Computed values

(3-dimethylaminopropyl)dimethylindium adsorbed on bare wurtzite ZnO(10-10), molecularly adsorbed at 0.75 per nm² / r²SCAN+rVV10 (remark: partly dissociated, with a bond stretched by over 18%) / shortest bond from adsorbate In to surface O: 2.27 Å / shortest bond from adsorbate N to surface Zn: 2.09 Å / largest change in In-N bond length on adsorption: 2.507 Å / largest change in In-C bond length on adsorption: 0.038 Å / largest change in C-N bond length on adsorption: 0.014 Å